Calculated properties

Crystal & System & Functional & Remark & ΔE vs. bulk m-phase (P21/c) and free H$_2$O at 0 K [meV per cation] & Bulk energy difference ΔE, parent phase minus monoclinic (P21/c) phase [meV per cation] \\
\hline
vacuum-separated Hf$_{0.5}$Zr$_{0.5}$O$_2$ (100) slab containing 6 cation planes and constructed from the antipolar orthorhombic structure (space group Pbca) & Miller indices referred to a 10.0 × 5.2 × 5.1 Å cell, alternating Hf and Zr planes, 4 H$_2$O adsorbed per 27 Å² cell on each surface & PBEsol on r2SCAN+rVV10 geometries & not checked against measurements & -250.4 & 40.9 \\